Computed values

r2SCAN+rVV10 run on amorphous Si2N2O with 1.7 NH2, 3.4 OH and 3.4 NH per nm², Cl atom (no bond to the surface; accepting 2 H bonds from N, accepting an H bond from O) of reacted HCl (split into Cl (with no bond to the surface) and H (on N)), θ = 0.85 nm⁻² (remark: one small patch, and a learned potential made the glass; the surface is metastable, as it has a lower form; other products may be lower) finished: shortest hydrogen-bond length from H to its acceptor (accepted from N) = 1.91 Å, hydrogen-bond length from H to its acceptor (accepted from O) = 2.32 Å, height above the adsorbate-free surface's top heavy atom = 0.1 Å